Task: estimate the VASP (HSE06, coarse mesh) result for +1.6%-strained GaSb.
Answer: radiative B coefficient 2.03 10⁻¹⁰ cm³/s, base-10 logarithm of the direct electron Auger coefficient -28.30 cm⁶/s and lowest indirect valley (X or L) energy above the direct valley 0.274 eV

Task: estimate the r2SCAN+rVV10 result for monoclinic Ca4SbI5 [C2/m] (without spin polarization).
Answer: enthalpy of formation -1.7 eV per atom

Task: estimate the r2SCAN+rVV10 result for cubic thorium cobalt antimonide (Th3Co3Sb4) [I-43d].
Answer: D_calc 10.24 g cm⁻³, energy relative to competing phases 56 meV per atom, cohesive energy 5.25 eV per atom and N(EF) 0.88 per eV per atom

Task: estimate the r2SCAN result for Ba2CuNiN2 [P-1].
Answer: enthalpy of formation -0.5 eV per atom

Q: What does r2SCAN give for a (101) slab of orthorhombic nickel platinum germanide (NiPtGe) [Pnma] (without spin polarization)?
A: The electron work function is 5.0 eV.

Task: estimate the r2SCAN+rVV10 result for triclinic lithium cadmium tantalum oxide (Li3CdTaO5) [P-1].
Answer: D_calc 6.32 g cm⁻³, energy relative to competing phases 86 meV per atom and cohesive energy 5.25 eV per atom

Task: estimate the r2SCAN result for rhombohedral cesium lithium yttrium oxide (Cs3Li2Y5O10) [R3m].
Answer: volume per atom 16 Å^3/atom

Q: What does r2SCAN give for the cubic Co4P6N12S (110) surface [I-43m]?
A: The surface energy is 1.9 J/m².